DFT results

When W2O3I4 [C2/m] is calculated with rVV10, the K0 is 49 GPa.
We ran SevenNet-0 (machine-learned potential) on Ti4CoGe3 [I4/mcm] and found that its average volume per atom is 15.2 A^3/atom.
When the V_{Fe}^{0} defect (next to 8 Fe) in Fe7Pt [Im-3m] (supercell of 32 atoms, under platinum-rich conditions) is calculated with PET-OMat-S (machine-learned potential), the formation enthalpy is 1.95 eV.
When the Li_{Al} defect in Pt3Al [P4/mbm] (1 out of 8) is calculated with PBEsol, the average DOS within approximately ±0.4 eV of the Fermi level is 0.587 states/eV per atom.